r2SCAN+rVV10 predicts that MoMn3As3 (space group Cmcm) has a mean atomic volume of 16.0 Å³ per atom.
r2SCAN meta-GGA gives the (001) face of Pm3Ag2 (space group P4/mmm) a surface energy σ of 0.91 J/m^2.